DFT results

Q: What does HSE06-D3//r2SCAN+rVV10 give for SiMe3(NHSiMe3) adsorbed on GaN(0001), with NH2 on three in four of the top Ga atoms and NH3 on the rest (coverage 0.95 per nm², intact) (remark: not checked against measurements; the slab has an unscreened polarization field)?
A: The adsorption energy (negative if bound) is -0.68 eV.

Q: What does PBE0-D3(BJ)/SMD//B3LYP-D4 with no outer waters give for the aqueous conversion of [Bi(NH3)3(H2O)5]³⁺ (distorted dodecahedral, singlet) to [Bi(NH3)3(H2O)2]³⁺ (square pyramidal, singlet) (balanced by liquid water) (remark: not checked against measurements)?
A: The standard Gibbs energy change at 25 °C is -5.7 kJ/mol.

Q: What does PBEsol on r2SCAN geometries give for amorphous GeSe with one added Ni atom (mean over cells' lowest sites) (remark: not checked against measurements; a learned potential made the glass)?
A: The transition level above valence band (0/-1) is 0.63 eV.

Task: estimate the r2SCAN+rVV10 result for the band of the bend of OH bonded to Ga and Si (one mode per cell) at the reacting site after the step O-SiMe3* + GaMe3 → O-GaMe2* + SiMe4 (earlier: SiMe3(NMe2) binds at O-H and loses NMe2 as HNMe2) on α-cristobalite SiO2(101) surface with 4.9 single silanol groups per nm² (1.6 nm² cell) (remark: such values missed their lab check in r2SCAN+rVV10; the product may have lower forms).
Answer: harmonic wavenumber 1087 cm-1 and harmonic wavenumber with D in place of H 814 cm-1

Q: What does HSE06 on r2SCAN geometries give for the recoil ejection of H from the surface of AlN(0001) with every top Al capped, three quarters by OH and one quarter by H2O (kick along the outward normal to the H atom, which has 1 H-O bond to the surface and is outermost, 1.00 nm² cell at 0 K) (remark: not checked against measurements)?
A: The frozen-atom removal energy (to take neutral H far away with every atom frozen) is 5.35 eV.

Task: estimate the RPBE result for Ti substituting for W at the coincidence interface of tetragonal WSi2(110) with N-terminated TiN(111) (one solute atom per 0.71 nm², matched at 4:9 surface cells, rotated by 0.2°, TiN strained by 1.2% and 0.4%) (remark: the same calculation in r2SCAN missed its lab check; an idealized interface, with no sites tried inside the TiN; the fracture surfaces are metastable).
Answer: Rice-Wang change in the work of separation per solute atom (negative if embrittling) (solute on the WSi2 fracture surface) 0.84 eV

Q: What does rev-vdW-DF2 give for the reaction CH3N(CH2)NH* → CH3N(CH)NH* + H* on Pt(111) (remark: this method missed its lab check)?
A: The activation barrier from the adsorbed reactant is 0.63 eV.

Task: estimate the PBEsol ΔSCF on r2SCAN+rVV10 geometries result for a surface Ti atom (bonded to 5 N, and to Si of the adsorbate; 0.1 Å below the adsorbate-free surface's top heavy atom; one of 2 alike) beside the adsorbed product of the step SiCl3* → SiCl2* + Cl* (earlier: Si2Cl6 dissociates at its bond to SiCl3; SiCl3 = trichlorosilyl) on bare TiN(100) surface (coverage 0.86 per nm²) (remark: its lab check passed, but had no case like this; the program warned about the relaxation's electronic state; its calibration, in a metal, may not carry over; the product may have lower forms).
Answer: core-level Ti 2p3/2 binding energy (from the Fermi level, calibrated to one measured line) 454.64 eV